DFT results

Crystal	Space group	experiment	Functional	Remark	Formation energy [eV per atom]
hexagonal Zr2NTe	#194	-	HSE06 hybrid DFT	-	-1.3
cubic Sr3PBr3	#221	-	PBEsol+D3(BJ)-ATM	-	-2.0
tetragonal lithium manganese antimonide (LiMnSb)	#129	-	HSE06 hybrid DFT	not the ground state; doubtful	-0.5
monoclinic calcium lanthanum yttrium selenide (Ca4LaYSe6)	#12	-	DFT (PBEsol)	-	-2.0
monoclinic MoGeO2	#12	-	r2SCAN+rVV10	-	-1.3
Ge4S3Se	P4/mmm	-	MACE-MPA-0 (machine-learned potential)	-	-0.2
orthorhombic Ta2VSi2Ge	#65	-	HSE06 hybrid DFT	doubtful: it includes the strain energy of another functional's geometry	-0.2
tetragonal Al2SiTe	#122	-	r2SCAN meta-GGA	-	-0.2
Li2BeSiSe4	I-4	-	r2SCAN meta-GGA	-	-1.0
trigonal Ba3SeTe2	#164	-	r2SCAN meta-GGA	-	-2.2
rhombohedral Cu2Ge2STe3	#160	-	MACE-MPA-0 (machine-learned potential)	-	0.0
Ni4Mn3Cu	Fmm2	-	PET-OMat-S (machine-learned potential)	-	0.0
cubic ZrGe (zirconium monogermanide)	#216	-	DFT (PBEsol)	-	0.3
Sr2IrCu	R3m	-	DFT-LDA	-	-0.2
rhombohedral intermetallic ZnAg	#166	ZnAg (β-brass (B2), Pm-3m): formation enthalpy = -6.27 kJ/mol, or -0.0325 eV/atom (298 K)	HSE06 hybrid DFT	doubtful: it includes the strain energy of another functional's geometry	0.0
cubic Ti4C3N	#221	-	SevenNet-l3i5 (machine-learned potential)	-	-1.2
tetragonal intermetallic PtAg8	#139	-	r2SCAN-L	-	0.0
cubic intermetallic ZrNi4Zn	#216	-	r2SCAN meta-GGA	-	-0.4
tetragonal Pb4SeTe3	#123	-	r2SCAN meta-GGA	-	-0.5
trigonal Ti3SeS5	#157	-	HSE06+D3(BJ)	-	-1.5
HfZr3STe7	P3m1	-	rev-vdW-DF2	-	-1.1
tetragonal Na2Te (sodium telluride)	#129	Na2Te (cubic, Fm-3m): formation enthalpy = -334.7 kJ/mol, or -1.156 eV/atom (298 K)	DFT-LDA	-	-0.9
tetragonal barium copper germanide (BaCuGe3)	#107	-	TM	-	-0.4
orthorhombic Sc3RuGaAl2Ge2	#38	-	rSCAN	doubtful: it includes the strain energy of another functional's geometry	-0.8
ZrSb2	I4/mcm	-	HSE06 hybrid DFT	-	-0.7
cubic intermetallic TiIr	#221	-	r2SCAN meta-GGA	-	-0.8
tetragonal Zn2SiO4 (zinc silicate)	#121	Zn2SiO4 (R-3): formation enthalpy = -1636.7 kJ/mol (298 K)	DFT (PBEsol)	-	-2.1
orthorhombic intermetallic ZnGaSn	#69	-	BEEF-vdW	-	0.1
tetragonal GaAl2N2P	#119	-	DFT-LDA	-	-0.8
trigonal C4VMo7	#156	-	DFT (PBEsol)	-	-0.2
monoclinic SrAg2SiSTe3	#8	-	MACE-MPA-0 (machine-learned potential)	-	-0.6
γ-gallium selenide	-	GaSe (phase not stated): formation enthalpy = -145 kJ/mol, or -0.7514 eV/atom (single crystal, 298.15 K, combustion and synthesis calorimetry)	HSE06+D3(BJ)	doubtful: it includes the strain energy of another functional's geometry	-0.7